Relaxed structures from a DFT study of Mo on In's site next to interstitial H in In2O3 (Ia-3)

They can include metastable forms and reference structures, such as a clean host or a free molecule. Learned potentials proposed many of the starting structures, and made any amorphous part.

A periodic cell (HIn63MoO96, charge +2, net moment 2 μB), relaxed in HSE06:
161
Lattice="0 -10.157 -10.157 0 -10.157 10.157 -10.157 0 10.157" pbc="T T T"
In -2.181 -10.152 -7.621
In -0.017 -7.633 -7.265
O -0.957 -11.567 -6.423
O -1.426 -8.813 -6.043
In -2.498 -12.347 -5.082
In -5.077 -10.174 -5.06
In -0.002 -5.078 -5.055
O -1.433 -13.895 -4.12
O -3.657 -8.829 -4.097
O -4.095 -11.615 -3.755
O -1.335 -11.125 -3.656
O -0.974 -6.497 -3.723
In -2.19 -15.227 -2.534
In -2.873 -10.155 -2.535
In -2.203 -5.086 -2.538
In -0.004 -17.772 -2.2
In -5.08 -12.691 -2.204
In -0.001 -7.625 -2.193
O -3.747 -14.256 -1.438
O -0.983 -13.806 -1.351
O -6.42 -11.125 -1.428
O -1.338 -9.185 -1.417
O -4.095 -8.705 -1.323
O -0.981 -3.669 -1.313
O -1.423 -16.58 -0.987
O -3.66 -11.486 -0.978
O -1.441 -6.421 -0.952
In -0.02 -15.232 -0.025
In -2.547 -13.032 0.001
In -7.618 -12.352 -0.006
In -5.077 -10.145 -0.006
In -2.515 -7.962 0.013
In 0 -5.091 -0.001
In -2.542 -2.881 -0.011
In -0.001 -0.002 0.002
O -3.658 -16.584 0.968
O -1.424 -11.496 0.972
O -6.488 -8.789 0.98
O -1.412 -1.377 0.982
O -3.562 -6.302 1.118
O -0.973 -18.903 1.344
O -4.109 -13.817 1.333
O -6.043 -11.567 1.334
O -0.96 -8.745 1.346
O -1.334 -14.262 1.429
O -8.806 -11.124 1.42
O -3.724 -9.132 1.42
O -4.069 -3.717 1.382
O -6.388 -6.015 1.47
O -1.415 -4.16 1.487
In 0.001 -12.684 2.196
In -5.073 -7.633 2.225
In -2.884 -15.237 2.538
In -7.271 -10.156 2.54
In -2.191 -10.157 2.537
Mo -2.847 -5.08 2.54
H -5.835 -4.891 2.738
In -4.997 -2.461 2.825
In -5.077 -12.697 2.876
O -6.214 -4.284 3.41
O -3.728 -11.119 3.647
O -1.419 -6.002 3.594
O -4.109 -16.664 3.735
O -1.333 -16.194 3.665
O -6.429 -14.265 3.657
O -9.193 -13.823 3.731
O -0.956 -11.579 3.742
O -8.807 -9.175 3.657
O -6.039 -8.727 3.747
O -4.076 -6.429 3.705
O -3.708 -0.993 3.676
O -3.547 -3.836 3.974
O -3.66 -13.891 4.104
O -6.495 -11.499 4.1
O -1.409 -8.785 4.095
O -8.744 -6.411 4.108
In -2.544 -17.432 5.083
In -10.151 -15.228 5.08
In -5.081 -15.237 5.075
In -7.614 -13.037 5.077
In -2.543 -12.353 5.075
In -5.079 -10.165 5.081
In -10.146 -10.148 5.085
In -0.014 -10.137 5.089
In -7.616 -7.96 5.08
In -2.533 -7.284 5.09
In -5.011 -5.096 5.146
In -7.673 -2.811 5.155
O -8.731 -11.498 6.047
O -3.66 -8.81 6.043
O -6.488 -6.409 6.035
O -6.504 -16.588 6.055
O -1.414 -13.886 6.062
O -6.053 -3.648 6.321
O -6.052 -13.821 6.425
O -4.107 -11.577 6.42
O -9.18 -8.727 6.42
O -0.97 -6.49 6.394
O -6.42 -19.355 6.499
O -3.74 -16.21 6.499
O -8.819 -14.26 6.499
O -1.353 -11.123 6.498
O -6.422 -9.183 6.498
O -3.718 -6.065 6.517
O -8.819 -4.086 6.52
In -5.076 -17.778 7.274
In -10.151 -12.69 7.273
In -0.03 -12.68 7.305
In -5.088 -7.637 7.283
In -7.277 -15.234 7.613
In -7.961 -10.155 7.616
In -2.885 -10.157 7.619
In -7.285 -5.092 7.613
In -5.085 -12.689 7.954
O -8.808 -16.206 8.736
O -3.738 -14.267 8.744
O -6.423 -11.127 8.733
O -1.344 -9.187 8.739
O -8.823 -6.055 8.732
O -6.037 -16.657 8.838
O -9.184 -11.581 8.813
O -4.105 -8.738 8.812
O -6.055 -6.498 8.803
O -9.192 -1.42 8.823
O -6.507 -3.731 9.142
O -8.738 -18.968 9.19
O -6.5 -13.892 9.193
O -3.662 -11.506 9.189
O -8.733 -8.816 9.188
In -7.616 -17.438 10.146
In -5.078 -15.224 10.135
In -7.622 -12.352 10.146
In -5.082 -10.144 10.143
In -5.079 -5.082 10.149
In -10.151 -10.164 10.151
In -2.54 -7.965 10.157
In -7.617 -7.278 10.156
O -8.756 -13.899 11.12
O -6.499 -8.813 11.133
O -8.769 -3.731 11.122
O -9.203 -16.688 11.476
O -6.035 -11.576 11.484
O -9.193 -6.495 11.5
O -8.802 -11.14 11.575
O -3.734 -9.202 11.584
O -6.427 -6.049 11.571
In -5.076 -7.626 12.354
In -10.141 -2.526 12.36
In -8.102 -15.272 12.654
In -7.272 -10.166 12.689
In -7.964 -5.079 12.693
In -10.138 -7.634 13.028
O -8.802 -9.202 13.82
O -9.085 -13.796 13.907
O -6.042 -8.785 13.895
O -6.472 -11.607 14.244
O -8.771 -6.433 14.26
In -7.618 -7.968 15.237
O -8.759 -11.46 16.238
O -9.188 -8.721 16.581
In -7.966 -10.136 17.795

A periodic cell (HIn63MoO96, charge +2, net moment 2 μB), relaxed in HSE06:
161
Lattice="0 -10.157 -10.157 0 -10.157 10.157 -10.157 0 10.157" pbc="T T T"
In -2.183 -10.154 -7.622
In -0.014 -7.632 -7.271
O -0.949 -11.557 -6.421
O -1.431 -8.817 -6.047
In -2.471 -12.328 -5.07
O -1.441 -13.896 -4.124
O -3.657 -8.837 -4.099
O -4.086 -11.625 -3.762
O -0.975 -6.498 -3.721
O -1.326 -11.12 -3.65
In -2.197 -15.224 -2.531
In -2.873 -10.156 -2.536
In -2.21 -5.089 -2.54
In -0.006 -17.772 -2.205
In -5.077 -12.693 -2.205
O -3.75 -14.255 -1.436
O -0.983 -13.806 -1.352
O -6.416 -11.124 -1.43
O -1.329 -9.192 -1.424
O -4.088 -8.696 -1.317
O -0.991 -3.672 -1.298
O -1.421 -16.58 -0.993
O -3.66 -11.478 -0.977
O -1.45 -6.421 -0.947
In -0.014 -15.232 -0.027
In -2.547 -13.03 0.002
In -7.616 -12.351 -0.01
In -5.079 -10.137 -0.008
In -2.486 -7.986 -0.002
In -2.554 -2.863 -0.027
O -3.658 -16.587 0.971
O -1.431 -11.492 0.976
O -6.488 -8.783 0.988
O -1.407 -1.396 0.989
O -3.404 -6.236 1.208
O -0.971 -18.907 1.341
O -4.108 -13.819 1.332
O -6.041 -11.56 1.331
O -0.952 -8.755 1.344
O -1.327 -14.262 1.428
O -8.801 -11.118 1.416
O -3.722 -9.076 1.423
O -4.08 -3.709 1.376
O -6.329 -6.003 1.487
O -1.46 -4.178 1.508
In 0.001 -12.686 2.201
In -5.095 -7.648 2.257
In -2.879 -15.238 2.538
In -7.274 -10.16 2.544
In -2.194 -10.154 2.539
Mo -2.806 -5.079 2.541
H -5.809 -4.892 2.729
In -5.019 -2.443 2.792
In -5.077 -12.698 2.872
O -6.152 -4.275 3.416
O -3.731 -11.111 3.64
O -1.464 -5.983 3.577
O -4.107 -16.663 3.737
O -1.325 -16.196 3.664
O -6.436 -14.266 3.655
O -9.205 -13.827 3.732
O -0.957 -11.574 3.745
O -8.811 -9.174 3.654
O -4.087 -6.437 3.711
O -3.704 -1.044 3.673
O -6.05 -8.735 3.764
O -3.392 -3.902 3.884
O -3.659 -13.889 4.101
O -6.496 -11.502 4.097
O -1.404 -8.766 4.088
O -8.733 -6.407 4.104
In -2.544 -17.435 5.081
In -10.142 -15.224 5.097
In -5.081 -15.236 5.071
In -7.613 -13.034 5.077
In -2.541 -12.356 5.072
In -5.084 -10.176 5.088
In -10.142 -10.141 5.086
In -0.014 -10.138 5.094
In -7.627 -7.967 5.086
In -2.544 -7.302 5.107
In -10.155 -5.079 5.104
In -5.079 -0.024 5.098
In -5.049 -5.14 5.153
In -7.671 -2.805 5.16
O -8.731 -11.498 6.047
O -3.667 -8.817 6.05
O -6.509 -16.587 6.057
O -1.414 -13.888 6.069
O -6.507 -6.422 6.05
O -6.039 -3.655 6.308
O -6.054 -13.823 6.421
O -4.103 -11.581 6.416
O -9.182 -8.728 6.42
O -0.98 -6.487 6.38
O -6.416 -19.354 6.503
O -3.743 -16.213 6.5
O -8.821 -14.256 6.5
O -1.352 -11.124 6.499
O -6.423 -9.187 6.502
O -3.728 -6.064 6.511
O -8.818 -4.082 6.526
In -5.074 -17.776 7.275
In -10.149 -12.689 7.278
In -0.031 -12.681 7.308
In -5.098 -7.647 7.296
In -7.281 -15.236 7.605
In -7.962 -10.156 7.616
In -2.882 -10.157 7.619
In -7.289 -5.089 7.62
In -5.095 -12.68 7.942
In -10.155 -7.628 7.958
O -8.806 -16.21 8.729
O -6.424 -11.124 8.728
O -1.343 -9.187 8.738
O -8.826 -6.06 8.731
O -3.748 -14.271 8.753
O -9.186 -11.581 8.813
O -4.101 -8.735 8.817
O -6.058 -6.497 8.808
O -9.193 -1.424 8.825
O -6.026 -16.65 8.853
O -6.512 -3.731 9.142
O -8.736 -18.973 9.186
O -6.518 -13.881 9.179
O -3.67 -11.5 9.182
O -8.733 -8.817 9.188
In -7.615 -17.447 10.136
In -5.113 -15.182 10.128
In -7.633 -12.347 10.141
In -10.148 -10.172 10.15
In -5.088 -10.134 10.136
In -10.148 -5.095 10.14
In -0.001 -10.158 10.154
In -2.538 -7.962 10.16
In -7.617 -7.28 10.156
In -5.079 -5.082 10.154
O -8.744 -13.904 11.123
O -6.5 -8.81 11.136
O -8.793 -3.727 11.124
O -9.176 -16.69 11.474
O -6.047 -11.568 11.466
O -9.205 -6.491 11.5
O -8.808 -11.142 11.578
O -3.736 -9.21 11.59
O -6.434 -6.049 11.573
In -5.076 -7.625 12.359
In -10.119 -2.5 12.37
In -8.089 -15.27 12.657
In -7.276 -10.162 12.686
In -7.969 -5.079 12.694
In -10.116 -7.66 13.019
O -8.799 -9.206 13.824
O -9.07 -13.796 13.908
O -6.04 -8.788 13.898
O -6.471 -11.606 14.236
O -8.795 -6.437 14.259
In -7.617 -7.969 15.241
O -8.757 -11.457 16.241
O -9.19 -8.718 16.578
In -7.963 -10.138 17.793

A periodic cell (HIn63MoO96, charge +3, net moment 1 μB), relaxed in HSE06:
161
Lattice="0 -10.157 -10.157 0 -10.157 10.157 -10.157 0 10.157" pbc="T T T"
In -2.184 -10.155 -7.622
In -0.016 -7.634 -7.27
O -0.951 -11.558 -6.423
O -1.432 -8.817 -6.047
In -2.473 -12.328 -5.071
In 0.001 -5.081 -5.053
O -1.443 -13.896 -4.125
O -3.659 -8.838 -4.099
O -4.09 -11.626 -3.761
O -1.33 -11.121 -3.651
O -0.976 -6.499 -3.72
In -2.197 -15.226 -2.532
In -2.876 -10.158 -2.536
In -2.211 -5.091 -2.54
In -0.008 -17.774 -2.204
In -5.078 -12.694 -2.204
In 0 -7.629 -2.197
O -3.75 -14.257 -1.437
O -0.983 -13.808 -1.353
O -6.419 -11.126 -1.431
O -1.332 -9.194 -1.424
O -4.091 -8.698 -1.318
O -0.992 -3.675 -1.3
O -1.421 -16.582 -0.993
O -3.662 -11.48 -0.977
O -1.451 -6.423 -0.946
In -0.015 -15.233 -0.027
In -2.549 -13.033 0.002
In -7.618 -12.351 -0.011
In -5.081 -10.139 -0.009
In -2.488 -7.989 -0.002
In -2.555 -2.866 -0.027
O -3.66 -16.589 0.97
O -1.432 -11.495 0.975
O -6.49 -8.783 0.987
O -1.408 -1.398 0.988
O -3.413 -6.237 1.207
O -0.972 -18.909 1.341
O -4.109 -13.821 1.332
O -6.042 -11.561 1.331
O -0.954 -8.758 1.345
O -1.329 -14.265 1.427
O -8.802 -11.119 1.415
O -3.724 -9.078 1.422
O -4.085 -3.71 1.378
O -6.333 -6.004 1.486
O -1.466 -4.181 1.506
In -0.001 -12.687 2.2
In -5.097 -7.65 2.255
In -2.882 -15.239 2.537
In -7.275 -10.161 2.543
In -2.194 -10.156 2.539
Mo -2.813 -5.081 2.541
H -5.815 -4.893 2.73
In -5.022 -2.445 2.794
In -5.078 -12.699 2.872
O -6.159 -4.278 3.418
O -3.732 -11.112 3.641
O -1.471 -5.983 3.578
O -4.109 -16.664 3.736
O -1.327 -16.197 3.664
O -6.438 -14.268 3.656
O -9.208 -13.829 3.73
O -0.958 -11.576 3.744
O -8.812 -9.175 3.654
O -4.091 -6.439 3.71
O -3.706 -1.045 3.674
O -6.051 -8.738 3.762
O -3.402 -3.903 3.886
O -3.661 -13.89 4.101
O -6.497 -11.505 4.096
O -1.404 -8.767 4.089
O -8.734 -6.409 4.104
In -2.545 -17.435 5.081
In -10.144 -15.225 5.096
In -5.083 -15.237 5.071
In -7.615 -13.037 5.077
In -2.542 -12.356 5.072
In -5.086 -10.177 5.087
In -10.144 -10.142 5.086
In -0.016 -10.14 5.093
In -7.629 -7.971 5.085
In -2.545 -7.302 5.107
In -5.08 -0.025 5.099
In -5.052 -5.143 5.151
In -7.672 -2.808 5.16
O -8.734 -11.5 6.046
O -3.669 -8.817 6.05
O -6.508 -6.425 6.049
O -6.509 -16.591 6.057
O -1.414 -13.889 6.069
O -6.04 -3.658 6.307
O -6.055 -13.825 6.422
O -4.106 -11.582 6.416
O -9.184 -8.73 6.421
O -0.981 -6.488 6.381
O -6.419 -19.357 6.502
O -3.743 -16.214 6.499
O -8.822 -14.258 6.499
O -1.354 -11.125 6.498
O -6.426 -9.189 6.501
O -3.729 -6.064 6.509
O -8.817 -4.085 6.524
In -5.075 -17.778 7.274
In -10.151 -12.69 7.277
In -0.033 -12.683 7.307
In -5.099 -7.649 7.294
In -7.282 -15.237 7.605
In -7.964 -10.157 7.616
In -2.885 -10.159 7.619
In -7.29 -5.091 7.62
In -5.097 -12.681 7.943
O -8.807 -16.211 8.731
O -6.427 -11.125 8.729
O -1.346 -9.189 8.739
O -8.827 -6.06 8.732
O -3.749 -14.274 8.755
O -9.187 -11.583 8.813
O -4.103 -8.737 8.816
O -6.059 -6.497 8.807
O -9.195 -1.425 8.823
O -6.028 -16.65 8.854
O -6.512 -3.731 9.14
O -8.738 -18.973 9.186
O -6.52 -13.881 9.18
O -3.671 -11.503 9.182
O -8.736 -8.817 9.189
In -7.616 -17.447 10.136
In -5.116 -15.182 10.129
In -7.635 -12.346 10.141
In -10.149 -10.174 10.15
In -5.09 -10.135 10.136
In -10.15 -5.097 10.14
In -0.003 -10.16 10.154
In -2.54 -7.965 10.16
In -7.618 -7.281 10.156
In -5.08 -5.084 10.153
O -8.746 -13.905 11.124
O -6.501 -8.81 11.136
O -8.795 -3.727 11.123
O -9.178 -16.691 11.474
O -6.049 -11.568 11.468
O -9.208 -6.492 11.501
O -8.809 -11.144 11.578
O -3.737 -9.213 11.589
O -6.436 -6.049 11.572
In -5.077 -7.626 12.358
In -10.121 -2.502 12.368
In -8.094 -15.271 12.657
In -7.276 -10.163 12.686
In -7.971 -5.08 12.693
In -10.118 -7.662 13.02
O -8.799 -9.208 13.824
O -9.072 -13.799 13.907
O -6.041 -8.791 13.897
O -6.473 -11.609 14.238
O -8.797 -6.44 14.259
In -7.619 -7.972 15.241
O -8.759 -11.461 16.24
O -9.192 -8.721 16.579
In -7.967 -10.139 17.793
